- reaction of [ReO2F2(OH)(H2O)] with HF in water to give [ReO2F3(H2O)] and H2O: DLPNO-CCSD(T)/CBS//B3LYP-D4 plus ωB97M-V/SMD solvation with no outer waters (remark: not checked against measurements, and ωB97M-V/SMD's mean absolute error on binding constants is 8.1 log units) log K_eq at 25 °C 0.1
- alpha-Al2O3 (R-3c), Ge on Al's site next to a vacancy of O, charge 0, spin 1/2, about C1 symmetry, nucleus: O with 4 Al at 1.85 to 1.97 Å, 3.91 Å from the atom with the most spin: r2SCAN on HSE06 geometries (remark: in a test radical the isotropic part was over 25% off the all-electron value) isotropic part of the ¹⁷O hyperfine tensor -56.1 MHz, axial component of the ¹⁷O hyperfine tensor, (A∥ − A_iso)/2 -5.60 MHz
- NH3 adsorbed on bare Al(111), coverage 0.91 per nm², intact: r2SCAN+rVV10 change in work function on adsorption (ΔΦ) -0.83 eV
- restructured a-SiO2 with OH groups after adsorption of 0.7 HF molecules per nm², surface area of 1.45 nm² per cell: RPBE//r2SCAN+rVV10 (remark: a rebuilt layer, which a real surface needn't reach; one patch of a glass that a learned potential made) vacuum potential energy step change from the unmodified surface, relative to the deep-slab potential 0.33 eV
- copper interstitial in amorphous La2Si2O7, q = +1 e, averaged over the simulation cells: DD-PBE0 on r2SCAN geometries (remark: not checked against measurements; a learned potential made the glass; a lower path may be missing) migration barrier over 10 Å from the lowest-energy site 1.56 eV
- cyclo-C(CH3)CH2CH2CH2CH_ads at the Ir(211) surface: r2SCAN+rVV10//rev-vdW-DF2 (remark: the same calculation in rev-vdW-DF2 missed its lab check on binding energies) harmonic Gibbs free energy of adsorption at 10 Pa and 200 °C -1.30 eV, harmonic Gibbs free energy of adsorption at 10 Pa and 300 °C -1.02 eV, harmonic Gibbs free energy of adsorption at 10 Pa and 400 °C -0.74 eV
- Al on N's site in a stack of monoclinic HfO2(010) between TiN(001) electrodes with 3.7 more O per nm², 2.4 Å from the electrode's outer plane at interface 1, at a site bonded to 5 Ti, 9.4×10¹³ per cm²: r²SCAN (remark: one site in one model; the defect moves or rebonds away from this site) nearest-neighbour distance of the Al atom (Al–O) 1.84 angstrom, QTAIM atomic charge of Al 2.55 e
- bare W(110), reaction HfCp(NMe2)3 → Hf(C5H5)(NMe2)2* + NMe2* (HfCp(NMe2)3 = (cyclopentadienyl)tris(dimethylamido)hafnium) at a full inhibitor layer of trimethylamine (bound by NMe3 → C3H8N* + ½ H2; 3.4 per nm²), less one molecule per cell,, 1.48 nm² cell, gas at 10 Pa: transition-state theory on rev-vdW-DF2//r2SCAN+rVV10 (remark: not checked against measurements; from a constrained structure, not a true saddle; the final products' energy is unknown; the inhibitors move aside, over an unknown barrier; with estimated vibrations) log10 of the net rate per site in s⁻¹ at 150 °C, ignoring competing reactions -36.3, log10 of the net rate per site in s⁻¹ at 250 °C, ignoring competing reactions -30.8, log10 of the net rate per site in s⁻¹ at 350 °C, ignoring competing reactions -26.9
- Si on the Ru site at the coincidence interface between RuAl(110) and Ta-terminated TaN(0001) in the WC structure, substitution at the most compressed Ru site, coverage one solute per 1.51 nm², 6 and 10 surface cells matched, relative rotation 24.7°, TaN strained 1.6% and -0.5%: r²SCAN (remark: not checked against measurements; an idealized interface, with no sites tried inside the TaN; a lower, rearranged form isn't counted) ΔE_seg from a substitutional site in bulk RuAl (negative = attractive) 0.49 eV
- Ge4 S1 Se3 (P-1, no. 2), Al replacing Ge (Al(Ge)), ordered alloy, 2i site coordinated by 1 S and 2 Se, mean distance 2.53 Å: DD-RSH-CAM (remark: a charge may not be stable; this method missed its lab check) (+/0) thermodynamic transition level above the valence band edge 0.66 eV, (+/0) thermodynamic transition level below the conduction band edge 0.75 eV, (0/−) thermodynamic transition level above the valence band edge 0.70 eV, (0/−) thermodynamic transition level below the conduction band edge 0.72 eV
- C2H5OH(ads) on clean Ru(0001), 0.99 intact molecules per nm²: r2SCAN+rVV10 slab deformation energy 0.03 eV, adsorbate strain energy (distortion/interaction analysis) 0.04 eV, E_int between the deformed adsorbate and surface -1.08 eV, nonlocal correlation contribution to the adsorption energy (dispersion) -0.34 eV
- oxygen vacancy near the a-ZrO2/a-Al2O3 interface, 1.1 Å from interface 2 in a-Al2O3, coordinated by 2 Al and 1 Zr, E_F at the a-ZrO2 VBM, chemical potential referenced to O2 molecules: r²SCAN (remark: one site in one model; not checked against measurements) defect formation energy in charge state +1 3.26 eV, defect formation energy in charge state 0 6.28 eV
- the Pt-rich antiphase boundary on (1 1 1) with displacement vector 1/2[1 0 0] in fluorite PtAl2: r2SCAN + Landauer transport (remark: this method missed its lab check on pure metals' clean boundaries) RA product 0.817 fΩ m², average probability of electron reflection 43.1 %, Landauer conductance per unit area 0.5274 ×10¹⁵ S/m²
- interstitial H in amorphous InGaZnO4 (cooled at 3 K/ps), 168-atom sample no. 7: HSE06 (remark: a learned potential made the glass; not checked against measurements; the RPA puts such levels lower in energy) E_c − E(+1/-1) between the ground-state sites of the two charge states (q = -1: hydride only) -0.73 eV, (+1/-1) charge transition level below the conduction band minimum, between the most stable site of each charge state -0.45 eV
- polar orthorhombic Hf0.5Zr0.5O2 (space group 29) with cation-site Mg at 3.12% and compensating O vacancies on 1.56% of the O sublattice, (001) film, 0% biaxial strain, Zr16Hf15MgO63 SQS cell, homogeneous polarization switching via Pbcm with O crossing the cation planes: HSE06 on r2SCAN+rVV10 geometries computed energy band gap (at the transition state) 5.0 eV
- SiO2 on 3C-SiC(001), Si atom (bonded to 4 O at 1.61 to 1.64 Å; 4.0 Å into the amorphous SiO2 from the interface) in a stack: HSE06 ΔSCF (remark: atoms' shifts narrowly missed their lab check; one small model of the interface; the frozen core made Si's shifts 12% too large in test molecules; includes this model's interface dipole) core-level Si 2p binding-energy shift (relative to the mean line inside the 3C-SiC) 2.73 eV
- zincblende gallium(III) phosphide (F-43m, no. 216), Ta interstitial defect (Ta(i)), Δμ_i = 0 for all elements, relative to the elemental phases: HSE06 (remark: a lower state may be missing; a hybrid suits this metal reservoir poorly; not checked against measurements) formation energy (E_F = E_g/2) 4.21 eV, favoured charge state with the Fermi energy at the middle of the band gap 1 e, formation energy (charge +2, Fermi level at VBM) 2.07 eV, formation energy (charge +1, Fermi level at VBM) 3.08 eV, formation energy (charge 0, Fermi level at VBM) 4.56 eV, formation energy (charge -1, Fermi level at VBM) 6.50 eV
- gas-phase reaction ZnMe(NHtBu) → ZnMe(NH2) + Me2C=CH2: transition-state theory on PBE0-D3(BJ) (remark: not checked against measurements) log10[k∞(200 °C)/s⁻¹] -15.6, log10[k∞(300 °C)/s⁻¹] -10.6, log10[k∞(400 °C)/s⁻¹] -7.0
- non-crystalline SiOₓ of composition x = 1.5 (Si44O66 cell), reaction Si-Si + HF → Si-F + H-Si of one molecule with one Si-Si bond, at one 2.33 Å bond picked as typical, with the attacked Si bonded to 1 O and 3 Si, and the leaving Si to 3 O and 1 Si at angles of 105°, 110° and 115° to the bond, at the transition state: r2SCAN+rVV10 (remark: the glass is a bond-switching model; other bonds change too) atoms-in-molecules (AIM) charge on the Si undergoing attack 1.05 e, Bader charge of the leaving silicon 2.90 e, partial charge (Bader) on the molecule's F -0.73 e, net Bader charge on the transferring H -0.43 e
- graphite (0001) substrate, one impact of a neutral 48 eV Ar atom, perpendicular incidence, nominal impact point 0.1 Å from the midpoint of the top layer's widest interatomic gap, incidence axis 1.32 and 1.36 Å from C atoms in that layer, T_s = 0 K, depth zero at the host's topmost atom and increasing into the bulk: r2SCAN molecular dynamics (remark: one trajectory, not a mean) potential energy change at 57 fs 26.76 eV, potential energy change at 74.9 fs 22.56 eV, potential energy change at 86.1 fs 21.81 eV, potential energy change at 96.7 fs 23.40 eV, potential energy change at 107.6 fs 23.79 eV, potential energy change at 149.7 fs 14.52 eV
- clean Si(111)-2×2 with adatoms, gain peak (mostly the Si-H stretch of SiH bonded to four Si) in the infrared difference spectrum (after less before, reacting groups only, field normal to the surface, 20 cm-1 line width) of the step BH3(g) → BH2* + H* (at an adatom and the nearest rest atom (bare Si and bare Si)), in-plane cell area of 1.5 nm²: r2SCAN+rVV10 (remark: not checked against measurements; this method's intensities are noisy on Si and Ge, and weak ones by twofold or more; the product may have lower forms) increase in infrared intensity per cell (equivalent single line of the same height) 60 km/mol
- RhF + OH dissociation channel of the isolated RhF(OH) molecule: CCSD(T)//ωB97X-D3(BJ) (remark: not checked against measurements) bond dissociation energy D_0 3.50 eV
- dissociation step Mo(NH3)Cl2(ad) → MoCl2(ad) + NH3(ad) on β-Mo2N(001) with mixed Mo/N termination: rev-vdW-DF2 (remark: this method puts whole depositions too far uphill; the program warned about an electronic state) energy of reaction with all species adsorbed separately -0.01 eV
- c-boron nitride, F diffusing interstitially, path: the lowest for long-range travel, charge -1: PBEsol (remark: depends on the cell's size; not checked against measurements) activation energy for migration 1.28 eV, migration volume ΔV_m = ∂E_m/∂P 1.5 Å3, minimum ∂E_m/∂ε_biax over orientations, (001) plane, tensile strain positive -71 meV/%, biaxial strain sensitivity of the activation energy for migration, (001) plane, tension positive, signed maximum over orientations -51 meV/%, lowest (signed) strain coefficient of the migration energy among orientations, under uniaxial tension along [110] -261 meV/%, (∂E_m/∂ε)_max over orientations, uniaxial stress along [110], tension positive 189 meV/%